Simulation summary

solid OsF6 (molecular crystal, space group Pnma, 4 formula units per primitive cell) was studied in r2SCAN-D4//rev-vdW-DF2 (remark: the same calculation in rev-vdW-DF2 missed its lab check on differences between like compounds; melting and decomposition are ignored; the crystal's vibrations may need more k-points; the crystal's electronic state is unsure; a free molecule's electronic state is unsure), where its log₁₀(P_sat/Pa) at -125 °C equals -0.5, its log₁₀(P_sat/Pa) at -75 °C equals 3.1, its log₁₀(P_sat/Pa) at -25 °C equals 5.2, its log₁₀(P_sat/Pa) at 25 °C equals 6.6 and its equilibrium sublimation temperature at p = 1 Torr equals 182 K.
Within r2SCAN+rVV10//rev-vdW-DF2, Fe2(CO)6(Se2) in the solid state (molecular solid, P-1, 2 f.u. per primitive cell) (remark: the same calculation in rev-vdW-DF2 missed its lab check on differences between like compounds; melting and decomposition are ignored) is found to have a log₁₀(P_sat/Pa) at 0 °C of -2.2, a log₁₀(P_sat/Pa) at 25 °C of -0.7, a log₁₀(P_sat/Pa) at 50 °C of 0.6, a log₁₀(P_sat/Pa) at 100 °C of 2.7 and an equilibrium sublimation temperature at p = 1 Torr of 358 K.